Simulation summary

Formula & Space group & Theory & ΔE$_{f}$ [eV per atom] \\
\hline
V$_{5}$O$_{12}$ & C2, No. 5 & r²SCAN+U & -2.3 \\
HfS$_{2}$ & R$\bar{3}$m, No. 166 & r²SCAN+rVV10 & -1.8 \\